Computed values

When a surface Ru atom (bonded to 6 Al and 4 Ru, and to N of the adsorbate; 0.2 Å above the adsorbate-free surface's top heavy atom) beside intact adsorbed NF3 on bare RuAl(110) (coverage 1.00 per nm²) is calculated with RPBE ΔSCF on r2SCAN+rVV10 geometries (remark: its lab check passed, but had no case like this; its calibration, in a metal, may not carry over; at best metastable, as a reacted form is lower), the binding energy Eb of the ruthenium 3d5/2 level with respect to the Fermi energy after calibration to one experimental line is 279.03 eV.

We ran DFT (r2SCAN) on an O atom (bonded to 2 In and 2 Ga; 3.08 Å from the defect) at an O vacancy holding one H (charge +1; as H on metal; the missing O was bonded to 2 In and 1 Ga; nearest metals Ga at 1.9 Å, In at 2.2 Å, In at 2.4 Å, Ga at 3.0 Å and Ga at 3.4 Å) in amorphous In-Ga-O with In:Ga = 1:2 (remark: not checked against measurements; a learned potential made the glass; without the cell's charged background, about 0.2 eV higher per unit of positive charge; with the core hole its sign may differ) and found that its O 1s BE shift (initial state only) vs. mean O BE of the defect-free film is 0.69 eV and its defect-induced initial-state shift in the O 1s binding energy of the same atom is 0.21 eV.

When oxygen-deficient Mg-doped rutile TiO₂ (1 Ti-site Mg and 1 O vacancy in 8 f.u.) (lowest-energy config. found, fully strained (101) epi film on IrO₂, SG P1, ideal rutile a, b, c axes) is calculated with DFT (PBEsol) (remark: not checked against measurements; for one orientation of the dopants; undoped rutile TiO2 comes out much too soft; includes local shifts around the defects), the mean Ti polar displacement along the a axis is 0.005 Å, the mean Ti polar displacement along the b axis is 0.004 Å and the polar displacement parallel to c averaged over titanium sites is 0.095 Å.

When Cl on N's site in wurtzite AlN (space group P63mc) (charge +1, spin 1/2, about Cs symmetry, nucleus: Cl with 4 Al at 2.28 to 2.46 Å, part of the defect, 2.46 Å from the atom with the most spin) is calculated with r2SCAN on HSE06 geometries, the ³⁵Cl quadrupole coupling constant is 4.97 MHz and the net spin within the atom's Voronoi cell is 0.001 electrons.

When a freestanding 1.24-nm-thick (111)-oriented thin film of cubic NiSi₂ (nickel disilicide) (space group Fm-3m, #225) (12-atomic-layer slab, Si-terminated on both sides, unrelaxed spacing of 0.78 Å to the subsurface Ni layer, ordered H adlayer (8 atoms/nm²) on the top surface, T = 300 K, transport along [10-1], projected onto atomic spheres) is calculated with DFT (r2SCAN), the G_layer/G_total (ballistic, layer 12 from the top, Si) is 9.2 %.

We ran HSE06 on r2SCAN geometries on a Ga atom (bonded to 4 O at 1.83 to 1.86 Å) (the lower in coupling of 2 such) in amorphous InGaZnO_x (In/Ga/Zn molar ratio 2/3/1) (pristine structure from quench run 1) (remark: such values missed their lab check; a learned potential made the glass) and found that its nuclear quadrupole coupling constant C_Q of ⁷¹Ga is -17.9 MHz.

We ran r2SCAN+rVV10 on a rearranged form of α-cristobalite SiO2(101) with NH2, after replacing 1.2 NH2 per nm² by Cl (1.63 nm² supercell) (remark: the surface is metastable, as it has a lower form) and found that its mean net atomic charge (Bader) before modification, surface Si that gains 1 added Cl neighbors is 3.33 e, its mean net atomic charge (Bader) after modification, surface Si with 1 added Cl neighbours is 3.30 e, its dbb(Si–O), mean over intact back bonds, before modification, surface Si bonded to 1 added Cl is 1.622 Å and its mean bond distance from surface Si carrying 1 added Cl to its back-bonded O neighbours, intact bonds, after modification is 1.608 Å.

When a palladium substitutional on magnesium (PdMg) in MgO (magnesium oxide) is calculated with r2SCAN with HSE06 band edges, the ZPL energy for electron capture by the +1 charge state is 4.11 eV, the structural relaxation energy after a defect of charge +1 captures an electron is 1.47 eV, the average phonon energy ⟨ħω⟩ for electron trapping at a defect of charge +1 is 77 meV, the lower bound on the Huang–Rhys factor S for electron capture in charge state +1 is 19.1, the classical ΔEb for nonradiative electron capture at charge +1 is 1.18 eV and the free-to-bound emission linewidth at room temperature (electron capture in charge state +1) is 0.83 eV.

We ran HSE06 ΔSCF on r2SCAN+rVV10 geometries on a surface O atom (bonded to H and Ga, and to Zr of the adsorbate; donating an H bond to O; 1.1 Å below the adsorbate-free surface's top heavy atom) beside intact adsorbed ZrCp(NMe2)3 on amorphous InGaZnO4 with 6.9 OH per nm² (coverage 0.86 per nm²) (remark: its lab check passed, but had no case like this; one small patch, and a learned potential made the glass; the surface is metastable, as it has a lower form; at best metastable, as a reacted form is lower) and found that its O 1s BE (vs. E_vac of the adsorbate-free surface, one-point calibration to experiment) is 536.36 eV and its O 1s CLS relative to the substrate component is 1.82 eV.

When Zn at the coincidence interface of Cu(111) with Ta-terminated trigonal Ta2N(0001) (one solute atom per 0.72 nm², matched at 13:9 surface cells, rotated by 13.9°, Ta2N strained by -1.2% and -1.2%) is calculated with DFT (PBEsol) (remark: not checked against measurements; an idealized interface, with no sites tried inside the Ta2N), the ΔE_seg for the most stable segregation site, bulk Cu substitutional reference (negative = attractive) is -0.05 eV.

When a neutral Mo vacancy in Mo (space group Im-3m) is calculated with DFT (r2SCAN) (remark: not checked against measurements), the E_form is 3.11 eV.

When Ga on Sn's site in rutile SnO2 (space group P42/mnm) (charge +1, spin 1, about C2v symmetry, nucleus: Sn with 6 O at 2.01 to 2.19 Å, 2.19 Å from the atom with the most spin, mean of 2 alike) is calculated with r2SCAN on HSE06 geometries, the net spin within the atom's Voronoi cell is -0.007 electrons.

We ran r2SCAN+rVV10 on Y/Ta co-substituted anatase TiO₂ with 1 Y and 1 Ta on the Ti sublattice per 8 f.u. (most stable of the configurations tested, unstressed, P1 space group) (remark: not checked against measurements) and found that its O contribution to the valence band maximum is 0.97, its Ti character of the CBM is 0.92 and its Ta character of the CBM is 0.05.

When iridium at an interstitial site (Irᵢ) in β-silicon nitride (space group P6₃/m, #176) (net spin moment: 1 μB for charge +2, 2 μB for charge +1) is calculated with DFT (r2SCAN) (remark: this method missed its lab check), the (2+/+) double donor level above the valence band is 0.93 eV and the (2+/+) double donor level below the conduction band is 4.06 eV.

When In/P co-substituted anatase TiO₂ with 1 In and 1 P on the Ti sublattice per 8 f.u. (lowest-energy arrangement identified, unstressed, Cm, a ≤ b in the ideal anatase setting) is calculated with PBEsol on r2SCAN+rVV10 geometries (remark: not checked against measurements), the average Born effective charge of Ti along the a axis is 6.84 e, the average Z*bb(Ti) is 5.90 e, the ⟨Z*cc⟩ of Ti is 4.82 e, the average Born effective charge of In along the a axis is 3.36 e, the average Z*bb(In) is 3.32 e and the ⟨Z*cc⟩ of In is 4.08 e.

We ran r2SCAN-D4/SMD//B3LYP-D4 with no outer waters and a literature proton hydration energy on the aqueous equilibrium [LaF4(H2O)3]⁻ ⇌ [LaF4(OH)]²⁻ + 2 H2O + H⁺ (remark: the same calculation in ωB97M-V/SMD missed its lab check; the method's mean absolute error on like measurements is 4.0 log units) and found that its −log₁₀ Ka (T = 25 °C) is 16.9.

When a ruthenium substitutional on tungsten (RuW) in 2H-tungsten diselenide (dopant-favourable growth limit, (Δμ_Ru, Δμ_W) = (0, -0.19) eV with respect to the elements) is calculated with r2SCAN+rVV10 with HSE06 band edges (remark: a lower state may be missing; not checked against measurements), the ΔEf(q = -1) with the Fermi energy at the VBM is 3.14 eV.

When a Ga atom (with a share of the trapped electrons; neighbours O at 1.83, 1.87 and 1.93 Å; nearest metal Zn at 2.74 Å; 1.57 Å from the defect) at an O vacancy (charge 0; the missing O was bonded to 1 In, 1 Ga and 2 Zn; nearest metals Ga at 1.6 Å, In at 1.7 Å, Zn at 2.4 Å, Zn at 2.5 Å and Zn at 3.5 Å) in amorphous InGaZnO_x (In/Ga/Zn molar ratio 4/1/1) is calculated with DFT (r2SCAN) (remark: not checked against measurements; a learned potential made the glass; with the core hole its sign may differ), the Ga 1s BE shift (initial state only) vs. mean Ga BE of the defect-free film is 0.17 eV and the defect-induced initial-state shift in the Ga 1s binding energy of the same atom is 0.28 eV.

We ran CCSD(T)//ωB97X-D3(BJ) on the gas-phase ion-pair formation e⁻ + tmeda → (CH3)2NCH2CH2⁺ (rearranged) + NMe2⁻ + e⁻ (parent molecule: tetramethylethylenediamine) (remark: not checked against measurements) and found that its thermochemical threshold Eth(0 K) is 7.49 eV.

We ran PBEsol ΔSCF on r2SCAN+rVV10 geometries on a surface Co atom (bonded to 7 Si, and to W of the adsorbate; 0.6 Å below the adsorbate-free surface's top heavy atom) beside reacted W(CO)6 (split into C5O5W (on Co and Si) and CO (on Co)) on clean Si-Co-Si trilayer-terminated CoSi₂(111) (coverage = 0.91/nm2) (remark: its lab check passed, but had no case like this; other products may be lower) and found that its Co 2p3/2 CLS relative to the substrate component is -0.18 eV.

We ran r2SCAN+rVV10 on Ga-doped layered hexagonal Al₀.₆₇Sc₀.₃₃N (16.7% of cation sites, layers held flat) (εxx = εyy = -2% referred to the wurtzite phase's (0001) plane, one SQS realization, Al₂₄Sc₁₆Ga₈N₄₈) and found that its average Bader charge per Al atom is 2.51 e, its average Bader charge per Sc atom is 1.85 e, its average Bader charge per Ga atom is 1.68 e and its average Bader charge per N atom is -2.15 e.

We ran r2SCAN-D4//ωB97X-D3(BJ) on the gas-phase DEA channel AlH(NH₂)₂ + e⁻ → AlH(NH₂) + NH₂⁻ (remark: not checked against measurements) and found that its thermochemical threshold Eth(0 K) is 3.80 eV.

When the gas-phase protolysis ScCp3 + HI → ScCp2I + CpH is calculated with ωB97M-V//ωB97X-D3(BJ) (remark: this method missed its lab check on transition metals' reaction enthalpies), the ΔH_rxn at 298 K is -93.5 kJ/mol, the free enthalpy of reaction ΔrG at 100 °C and 1 bar is -113.4 kJ/mol, the free enthalpy of reaction ΔrG at 200 °C and 1 bar is -118.1 kJ/mol, the free enthalpy of reaction ΔrG at 300 °C and 1 bar is -122.5 kJ/mol and the free enthalpy of reaction ΔrG at 400 °C and 1 bar is -126.6 kJ/mol.

When vacant Ga site near the interface of pseudomorphic Al₀.₅Ga₀.₅N on GaN(0001) (in Al₀.₅Ga₀.₅N, 6.0 Å from interface 2 (GaN (000-1), N face, against Al₀.₅Ga₀.₅N), 4 N neighbours) is calculated with TASK (remark: one site in one model; the same calculation in HSE06 missed its lab check), the thermodynamic charge-state transition energy (0/-1) from the valence band top of GaN is 0.61 eV and the thermodynamic charge-state transition energy (-1/-2) from the valence band top of GaN is 1.06 eV.